First-principles data

interstitial O in amorphous InGaZnO4 of low density (4.75 g/cm³) (at a site where it rests at charge 0 as a peroxide ion, with O bonded to Ga at 1.89 Å, In at 2.15 Å, and O bonded to Zn at 2.05 Å, In at 2.22 Å, Fermi level at the conduction band minimum, against ½O2) was studied in HSE06 (remark: a learned potential made the glass; not checked against measurements, and a related check on crystals missed; a single hole may be bound too weakly; one site in one model; includes a lasting rearrangement of the glass; a lower form of another sort isn't counted), where its formation energy (charge -1) equals 0.30 eV.
Mo((CH3)3CN)2(C2H4)Cl adsorbed on Mo(110) was studied in RPBE//rev-vdW-DF2 (remark: the same calculation in rev-vdW-DF2 missed its lab check; some starts fell apart, so it may be short-lived), where its formation energy (against Mo(s), CH4(g), NH3(g), HCl(g) and H2(g)) equals 7.87 eV.
Ru(chd) adsorbed on Ru(10-11) (chd: 1,3-cyclohexadiene) was studied in rev-vdW-DF2 (remark: this method missed its lab check), where its formation energy (against Ru(s), CH4(g) and H2(g)) equals 4.82 eV.
adsorbed cyclo-C(CH2CH3)(O)CHCHCHCH on the (111) surface of rhodium was studied in r2SCAN+rVV10//rev-vdW-DF2 (remark: the same calculation in rev-vdW-DF2 missed its lab check; the slab's lower magnetic state isn't used), where its formation energy (against CH4(g), H2O(g) and H2(g)) equals 6.44 eV.